Computed values

α-cristobalite SiO₂(101) slab with single (Q3) silanols at a coverage of 4.9 nm⁻², surface O atom (bonded to H and Si, and to V of the adsorbate; donating an H bond to O; 0.3 Å below the adsorbate-free surface's top heavy atom) beside intact adsorbed VOCl3, coverage 0.61 per nm² by r2SCAN on r2SCAN+rVV10 geometries → Bader effective charge of oxygen in the ground state -1.48 e, Bader charge on O in the core-hole state, including the charge of the hole -0.93 e
monoclinic HfO₂(1̄11) hydroxylated to 2.3 bridged and 2.3 terminal OH groups/nm², surface O atom (bonded to H and Hf, and to Si of the adsorbate; donating an H bond to O; 0.4 Å above the adsorbate-free surface's top heavy atom) beside reacted SiMe3(OMe) (split into C3H9Si (on O) and CH3O (on Hf)), coverage 0.76 per nm² by r2SCAN on r2SCAN+rVV10 geometries (remark: other products may be lower) → Bader effective charge of oxygen in the ground state -1.51 e, Bader charge on O in the core-hole state, including the charge of the hole -0.92 e
hydroxylated α-Al2O3(0001), with 15.3 bridging OH per nm², surface O atom (bonded to H and Al, and to Ti of the adsorbate; donating 2 H bonds to O; 0.2 Å above the adsorbate-free surface's top heavy atom) beside intact adsorbed TiF4, coverage 0.73 per nm² by r2SCAN on r2SCAN+rVV10 geometries → Bader effective charge of oxygen in the ground state -1.40 e, Bader charge on O in the core-hole state, including the charge of the hole -0.89 e